When Pd$_3$SrAs (P4/nmm) is calculated with r²SCAN, the permittivity at 633 nm (ε1) is 1.6 and the permittivity at 633 nm (ε2) is 17.
We ran r²SCAN on Rh$_3$Fe$_2$ (I4/mmm) and found that its permittivity at 633 nm (ε1) is -2.8 and its permittivity at 633 nm (ε2) is 27.
We ran r²SCAN on InV$_2$Ti$_2$ (I4/mmm) and found that its permittivity at 633 nm (ε1) is 7.0 and its permittivity at 633 nm (ε2) is 24.
We ran r²SCAN on AlPt$_3$Mg$_2$ (P$\bar{3}$m1) and found that its permittivity at 633 nm (ε1) is -8.0 and its permittivity at 633 nm (ε2) is 11.
We ran r²SCAN on FeSi-type ReSi and found that its permittivity at 633 nm (ε1) is 14 and its permittivity at 633 nm (ε2) is 10.
We ran r²SCAN on PtNi$_5$ (Cmmm) and found that its permittivity at 633 nm (ε1) is -15 and its permittivity at 633 nm (ε2) is 23.
We ran r²SCAN on GaZnCu$_2$Sc$_4$ (R$\bar{3}$m) and found that its permittivity at 633 nm (ε1) is 2.3 and its permittivity at 633 nm (ε2) is 13.
When RuCrCaP$_2$ (I$\bar{4}$m2) is calculated with r²SCAN, the permittivity at 633 nm (ε1) is 4.3 and the permittivity at 633 nm (ε2) is 17.